Simulation summary

PBEsol predicts that an indium atom occupying a gold lattice site (In_Au) (next to 8 Au and 4 Cu) in tetragonal Au4Cu [I4/mmm] (1 in every 20 substituted) has a substitution energy of -0.28 eV.
r²SCAN predicts that an indium atom occupying a gold lattice site (In_Au) (site 1 of 3) in orthorhombic Au4Ba2SbSn3 [C222] (1 in every 12 substituted) (remark: doubtful) has a substitution energy of 0.12 eV.
r2SCAN+rVV10 predicts that Fe substituting for Co in CoSi4 [P3121] (1 in 6) has a substitution energy of 0.26 eV.
r²SCAN predicts that an iron atom occupying a copper lattice site (Fe_Cu) in cubic Cu4SnSr [F-43m] (1 in every 16 substituted) has a substitution energy of 0.94 eV.